DFT results

BaPdZn2 [Cmcm] by PBEsol -> average DOS within approximately ±0.2 eV of the Fermi level 0.457 states/eV per atom, G$_{H}$ 21.01 GPa, VRH-averaged elastic modulus E 55.13 GPa, Voigt-Reuss-Hill Poisson ratio ν$_{VRH}$ 0.312, polycrystalline P-wave velocity 3.333 km s⁻¹, transverse acoustic velocity v$_{T}$ in polycrystalline form 1.743 km s⁻¹
La$_{2}$YNi$_{2}$B$_{2}$N$_{3}$(100) surface [I4/mmm], 7.3 Å film by HSE06 -> average DOS within approximately ±0.2 eV of the Fermi level 0.338 states/eV per atom
ScAg8 [I4/mmm], (110) surface, 12.2 Å film by optB88-vdW -> average DOS within approximately ±0.2 eV of the Fermi level 0.504 states/eV per atom
Ni$_{3}$Cu$_{5}$In$_{4}$(10-10) surface [P-3m1], 7.4 Å film by PBEsol -> average DOS within approximately ±0.2 eV of the Fermi level 0.568 states/eV per atom
TiWCu, (100) thin film, about 8 Å thick (on the ordered crystal's own axes), with Pt for the outermost Cu by r2SCAN -> average DOS within approximately ±0.2 eV of the Fermi level 0.707 states/eV per atom
VRhAs(100) surface [Pnma], 6.0 Å film by PBEsol -> average DOS within approximately ±0.2 eV of the Fermi level 0.715 states/eV per atom, largest local spin magnetic moment μ$_{spin}$ 0.000 μ_B
Zr$_{5}$MoRh$_{4}$ [P4/mmm] by PBEsol -> average DOS within approximately ±0.2 eV of the Fermi level 0.797 states/eV per atom, G$_{H}$ 45.87 GPa, VRH-averaged elastic modulus E 126.7 GPa, elastic tensor component C$_{11}$ 233.1 GPa, elastic tensor component C$_{12}$ 171.6 GPa, elastic tensor component C$_{13}$ 130.7 GPa
Ni4Zn3Ge [I4/mmm], (100) surface, 5.7 Å film by r2SCAN -> average DOS within approximately ±0.2 eV of the Fermi level 0.527 states/eV per atom
TaRuRhGe, (100) thin film, about 8 Å thick, with Co for the outermost Rh by PBEsol -> average DOS within approximately ±0.2 eV of the Fermi level 0.583 states/eV per atom
HfCuZn [P-62m] by HSE12 -> average DOS within approximately ±0.2 eV of the Fermi level 0.392 states/eV per atom
Ir$_{2}$Al$_{8}$Ge(010) surface [C2/m], 14.2 Å film by HSE06 -> average DOS within approximately ±0.2 eV of the Fermi level 0.281 states/eV per atom
Ta3B2, (101) film, about 9 Å thick, with Hf for the outermost Ta by HSE06 -> average DOS within approximately ±0.2 eV of the Fermi level 0.349 states/eV per atom
TiNb$_{2}$Cu(110) surface [P4mm], 4.6 Å film by r²SCAN+rVV10 -> average DOS within approximately ±0.2 eV of the Fermi level 1.028 states/eV per atom
CoPd4Ni3 [P3m1] by HISS -> average DOS within approximately ±0.2 eV of the Fermi level 0.391 states/eV per atom, degree of spin polarisation around E$_{F}$ -52.13 %, largest local spin magnetic moment μ$_{spin}$ 1.963 μ_B
CrN (chromium nitride) [I4/m], (101) face, 8.5 Å film by SOGGA -> average DOS within approximately ±0.2 eV of the Fermi level 0.538 states/eV per atom, degree of spin polarisation around E$_{F}$ 10.57 %, largest local spin magnetic moment μ$_{spin}$ 2.088 μ_B
ZrTiPdIn [P4mm], (110) surface, 8.5 Å film by MGGAC -> average DOS within approximately ±0.2 eV of the Fermi level 1.034 states/eV per atom
Mg$_{2}$Y$_{2}$Cu(100) surface [Ibam], 12.7 Å film by r2SCAN -> average DOS within approximately ±0.2 eV of the Fermi level 0.878 states/eV per atom
Ca$_{2}$Zn$_{3}$Al [Cm] by SOGGA -> average DOS within approximately ±0.2 eV of the Fermi level 0.468 states/eV per atom
U$_{2}$PtC$_{2}$(110) surface [I4/mmm], 4.9 Å film by LDA -> average DOS within approximately ±0.2 eV of the Fermi level 2.573 states/eV per atom, degree of spin polarisation around E$_{F}$ 73.84 %, largest local spin magnetic moment μ$_{spin}$ 1.230 μ_B
Pt$_{3}$Pd$_{2}$Ga(010) surface [C2/m], 4.2 Å film by PBEsol -> average DOS within approximately ±0.2 eV of the Fermi level 1.717 states/eV per atom
VPdS$_{2}$(11-20) surface [P-6m2], 6.1 Å film by LDA -> average DOS within approximately ±0.2 eV of the Fermi level 0.692 states/eV per atom
LiFeN(100) surface [Pmn2$_{1}$], 5.7 Å film by PBEsol -> average DOS within approximately ±0.2 eV of the Fermi level 0.406 states/eV per atom, degree of spin polarisation around E$_{F}$ -58.65 %, largest local spin magnetic moment μ$_{spin}$ 2.172 μ_B
L12 Mn$_{3}$Sb [Pm-3m] by r²SCAN+rVV10 -> average DOS within approximately ±0.2 eV of the Fermi level 0.988 states/eV per atom, average v$_{F}$ 3.451 10⁵ m/s, degree of spin polarisation around E$_{F}$ -57.00 %, largest local spin magnetic moment μ$_{spin}$ 3.780 μ_B
Ir$_{5}$CuAl$_{4}$(110) surface [P4/mmm], 4.2 Å film by r²SCAN+rVV10 -> average DOS within approximately ±0.2 eV of the Fermi level 0.729 states/eV per atom